Within DFT-r2SCAN, Mn₂CaP₂ (P3̄m1, no. 164) is found to have a mean on site force constant (Ca) of 79 N/m, a mean on site force constant (Mn) of 116 N/m and a mean on site force constant (P) of 135 N/m.
Dy3InN (Pm-3m) was studied in DFT-r2SCAN, where its rms displacement along one axis at 0 K (Dy) equals 0.033 Å, its rms displacement along one axis at 0 K (In) equals 0.038 Å and its rms displacement along one axis at 0 K (N) equals 0.056 Å.